MACE-MPA-0 (machine-learned potential) gives V substituting for Nb in NbMoB2 (Amm2) (1 in 7) a substitutional energy of 0.11 eV.
r²SCAN+SOC gives a neutral platinum vacancy (site 1 of 5) in WPt₁₄Pd (P4/mmm, No. 123) (32-site supercell, all Δμ = 0 relative to the elemental phases) (remark: doubtful: it includes the strain energy of another functional's geometry) a defect formation energy of 0.77 eV.
HSE06 predicts that a neutral tantalum vacancy in Ti₃Ta₂NbRu₆ (I4/mmm, No. 139) (24-site supercell, all Δμ = 0 relative to the elemental phases) (remark: doubtful: it includes the strain energy of another functional's geometry) has a defect formation energy of 1.50 eV.
r2SCAN predicts that Co₂AlSiGe (Cm, No. 8) has a density ρ of 6.483 g/cm³, a mean NN distance of 2.323 Å, a mean separation ⟨d⟩ between silicon and its 11 closest neighbors of 2.572 Å and a mean separation ⟨d⟩ between germanium and its 11 closest neighbors of 2.598 Å.
optB88-vdW predicts that Cs₂NbCl₄I₂ (1 0 0) (I4/mmm, No. 139) (15.4 Å thick film) (remark: doubtful: it includes the strain energy of another functional's geometry) has a γ_surf of 0.23 J/m2.
r2SCAN gives a neutral antimony vacancy in Zr₅Sb₃Se (P6₃/mcm, No. 193) (36-site supercell, all Δμ = 0 relative to the elemental phases) a defect formation energy of 3.08 eV.
MACE-MPA-0 (machine-learned potential) predicts that a neutral Y-on-In antisite in YPdAuIn (F-43m) (32-atom cell, from the pure elements) has a defect formation energy of -0.23 eV.
r2SCAN predicts that Mg4Cu3Ge (C2/m) has a D(E) averaged from about 0.4 eV below to about 0.4 eV above E_F of 0.270 states/eV per atom.
TASK gives Zr3TiO8 (Pm) a median optical transition energy of 8.623 eV.
WC predicts that BaMgBi₂O₅ (Immm, No. 71) has a directional harmonic mean hole mass ⟨1/m_h*⟩⁻¹ of 0.772 m0.
TASK gives Rb₃BiS₄ (I4̄3m, No. 217) a directional harmonic mean hole mass ⟨1/m_h*⟩⁻¹ of 2.568 m0.
PBEsol gives Hf₅MoRu₄ (1 1 0) (P4/mmm, No. 123) (9.1 Å thick film) an electron work function of 4.45 eV.
HSE06 gives LuB12 (Fm-3m) a D(E) averaged from about 0.4 eV below to about 0.4 eV above E_F of 0.065 states/eV per atom.
PBEsol gives La₂CoPtGe₄ (1 1 0) (Amm2, No. 38) (6.1 Å thick film) a γ_surf of 1.27 J/m2.
v2-sregTM predicts that Au₃In₂Sb (C2/m, No. 12) (remark: doubtful) has a D(E) averaged from about 0.4 eV below to about 0.4 eV above E_F of 0.384 states/eV per atom.
r2SCAN predicts that a neutral zirconium vacancy (site 3 of 3) in Zr₂S₃ (C2/m, No. 12) (30-atom supercell) has an average outward breathing displacement of the defect's nearest neighbours of 0.015 Å and a maximum atomic displacement in the host lattice of 0.166 Å.
PET-OMAD-S (machine-learned potential) gives a neutral rubidium self-interstitial in Rb₂TcF₆ (P3̄m1, No. 164) (27-site supercell, all Δμ = 0 relative to the elemental phases) a defect formation energy of 0.17 eV.
HSE06 predicts that a chromium-for-gallium substitution in zinc blende GaN (Cr doping level: 6.25%) (remark: doubtful: the cells may be in different spin or electronic states, so their differences needn't come from the stated change) has a calculated widest gap in the density of states around E_F of 1.948 eV and a calculated HOMO-LUMO gap of 0.916 eV. In experiments on undoped GaN (cubic, F-43m), the band gap is 3.3 eV.
PBEsol gives RbO₂ (0 1 0) (C2/c, No. 15) (6.8 Å thick film) an electron work function of 3.54 eV.
HSE06 gives a phosphorus-for-tellurium substitution (site 1 of 2) in Cd₅Se₃Te₂ (Cm, No. 8) (sublattice concentration 1/6) (remark: doubtful: it includes the strain energy of another functional's geometry) a substitutional energy of 1.91 eV.
PET-OMAD-S (machine-learned potential) gives a neutral antimony vacancy (5-fold site) in Zr₂PdSb₃ (P4̄m2, No. 115) (24-site supercell, all Δμ = 0 relative to the elemental phases) a defect formation energy of 2.60 eV.
LDA predicts that BaRhIrSn₂ (I4̄m2, No. 119) has a D(E) averaged from about 0.2 eV below to about 0.2 eV above E_F of 0.456 states/eV per atom.
SG4 gives AgIn₃As₂Se₂ (P4̄m2, No. 115) a calculated HOMO-LUMO gap of 0.000 eV.
HSE06 gives the (10-11) surface of MgMn2F6 (R-3) (9.2 Å film) a mean NN distance of 1.991 Å, a slab thickness d between the centres of the outermost atoms of 8.129 Å and a closest atom–atom distance of 1.956 Å.
HSE06+D3(BJ) gives TaSn₂Pt₂Se₁₀ (P3̄m1, No. 164) a D(E) averaged from about 0.4 eV below to about 0.4 eV above E_F of 0.149 states/eV per atom.
PBEsol gives IrB (112̄0) (P6̄m2, No. 187) (10.6 Å thick film) a calculated energy band gap of 0.00 eV.
PBEsol predicts that a boron-for-silicon substitution (site 3 of 9) in Sn₇Si₉ (Cm, No. 8) (sublattice concentration 1/27) (remark: doubtful) has a substitutional energy of 0.67 eV.
BEEF-vdW gives neutral gold on the zinc site in Pd₂AuZn (P4/mmm, No. 123) (32-site supercell, all Δμ = 0 relative to the elemental phases) (remark: doubtful: it includes the strain energy of another functional's geometry) a defect formation energy of 1.49 eV.
r2SCAN predicts that Y₂FePt₃Si₄ (C222, No. 21) has an a-axis lattice constant of 5.747 Å, a cell parameter along the b axis of 5.751 Å and a cell parameter along the c axis of 9.994 Å.
r²SCAN+rVV10 gives an aluminum-for-tin substitution (site 2 of 2) in AgSn₂As₃ (Cc, No. 9) (sublattice concentration 1/12) (remark: doubtful: it includes the strain energy of another functional's geometry) a substitutional energy of -0.66 eV.
mBJ gives GeSi₄C₄Sn (I4̄, No. 82) a calculated widest gap in the density of states around E_F of 1.712 eV and a calculated HOMO-LUMO gap of 1.712 eV.
rev-vdW-DF2 predicts that HfZrSe₄ (P2/m, No. 10) has a calculated energy band gap of 0.15 eV.